Formula & Symmetry & System & Functional & Remark & Result & measured \\
\hline
ZrSiC₂ & Pmc2₁ & - & r2SCAN meta-GGA & - & density 4.595 g/cm³; mean distance to the nearest neighbour 1.953 Å; lattice constant a 3.350 Å; lattice constant b 6.209 Å; lattice constant c 4.981 Å; mean distance from the Zr site to its 4 nearest neighbours 2.209 Å & - \\
Nb₃W₄Mo & I4/mmm & I4/mmm order with 50% unlike pairs & r2SCAN meta-GGA & - & density 13.92 g/cm³; mean distance to the nearest neighbour 2.773 Å; lattice constant a 4.536 Å; lattice constant c 25.74 Å & - \\
Ir2HgGa & P4/mmm & - & r2SCAN meta-GGA & - & density 17.44 g/cm³; mean distance to the nearest neighbour 2.662 Å & - \\
C₇H₆N₄O & P1̄ & - & rVV10 & - & density 1.472 g/cm³; mean distance to the nearest neighbour 1.218 Å; lattice constant a 4.055 Å; lattice constant b 7.983 Å; lattice constant c 11.75 Å; mean distance from the O site to its 2 nearest neighbours 1.401 Å & - \\
C₉H₈BrNS & P1̄ & at 0.5 GPa & HSE06+D3 & doubtful: the cells may differ in a second way, such as a distortion that only some of them made, so their differences needn't come from the stated change & density 1.872 g/cm³; change in volume -8.642 % & - \\
ordered GeSe₀.₅Te₀.₅ & Pm & - & r²SCAN+rVV10 & - & density 5.420 g/cm³; mean distance to the nearest neighbour 2.625 Å & - \\
Lu₃NbO₇ & Pnma & - & r2SCAN meta-GGA & - & density 8.693 g/cm³; mean distance to the nearest neighbour 2.066 Å; lattice constant a 7.266 Å; lattice constant b 10.34 Å; lattice constant c 7.422 Å; mean distance from the Lu site to its first shell of neighbours 2.299 Å & - \\
Cu₅Ag₅Sn₂ & Pmmm & - & r2SCAN meta-GGA & - & density 9.620 g/cm³; mean distance to the nearest neighbour 2.698 Å; lattice constant a 4.101 Å; lattice constant b 4.135 Å; lattice constant c 11.14 Å; mean distance from the Cu site to its 12 nearest neighbours 2.747 Å & - \\
PdAuAl₂ & P3̄m1 & - & r2SCAN meta-GGA & - & density 8.523 g/cm³; mean distance to the nearest neighbour 2.579 Å; lattice constant a 3.829 Å; mean distance from the Al site to its 6 nearest neighbours 2.602 Å & - \\
Hf₆ZrTiAs₂ & P4/mmm & - & r2SCAN meta-GGA & - & density 9.408 g/cm³; mean distance to the nearest neighbour 2.664 Å; lattice constant a 4.865 Å; lattice constant c 10.14 Å; mean distance from the As site to its 6 nearest neighbours 2.535 Å & - \\
fluorite-type silicon(IV) oxide & - & - & DFT (PBEsol) & - & density 4.245 g/cm³; mean distance to the nearest neighbour 1.969 Å; lattice constant a 4.547 Å; shortest distance from Si to another atom 1.969 Å & SiO2 (hexagonal): density = 2650 kg/m³ (298 K) \\
Cr₂N (chromium heminitride) & P4₂/mnm & - & r2SCAN meta-GGA & - & density 6.777 g/cm³; mean distance to the nearest neighbour 1.882 Å; lattice constant a 4.592 Å; lattice constant c 2.742 Å; shortest distance from Cr to another atom 1.882 Å & Cr2N (P-31m): density = 6.51 g/cm³ (X-ray density) \\